crystal & symmetry & method & remark & mixing energy relative to In$_2$Ga$_3$Al$_3$N$_8$ and Y$_2$Ga$_3$Al$_3$N$_8$ in the Pm structure [meV atom⁻¹] \\
\hline
YInGa3Al3N8 & Pm & PBE & doubtful: it includes the strain energy of another functional's geometry & 1.279 \\